Computed values

* a-In-Ga-O (cation ratio In:Ga = 2:1), In atom (bonded to 5 O and 1 H; to 6 O without the defect; 1.97 Å from the defect) at an O vacancy holding one H (charge +1; as H on metal; the missing O was bonded to 2 In and 1 Ga; nearest metals In at 1.9 Å, In at 2.1 Å, Ga at 2.6 Å, Ga at 3.1 Å and Ga at 3.3 Å): DFT (r2SCAN) (remark: not checked against measurements; a learned potential made the glass; without the cell's charged background, about 0.2 eV higher per unit of positive charge; with the core hole its sign may differ) initial-state In 1s binding-energy shift (relative to its element's mean in the defect-free film) -0.17 eV, initial-state In 1s binding-energy shift (relative to the same atom without the defect) 0.46 eV
* (110) face of bare tungsten, ordered monolayer of the amine C12H27N (R-NH2 → RNH2*, R = dodecyl), 3.54 molecules per nm², 1 per cell: BEEF-vdW on rev-vdW-DF2 geometries (remark: this kind of calculation missed its lab check; such changes were mostly too negative) change in work function on coating -2.57 eV
* *SiCH3 → *CH3 + *Si over Cu(111): rev-vdW-DF2 C-Si distance in the transition state (breaking bond) 2.73 Å, magnitude of the transition state's imaginary frequency (rigid slab) 142 cm-1, net Bader charge on the adsorbate in the transition state 0.14 e, zero-point correction to the forward barrier -0.06 eV
* second transition state in the aqueous cleavage of the Si-C bond of SiF3-CH3 (a cluster model of a low-k organosilicate) by OH⁻, 4 further explicit waters, etchant at 1 mol/L, associative path; at this point: Si-O forms: B3LYP-D4/C-PCM Si-C distance (bond to the leaving group) 1.896 Å, magnitude of the imaginary frequency 64 cm-1, Si-O distance (forming bond) 2.472 Å, angle between the forming bond and the bond to the leaving group 87 degrees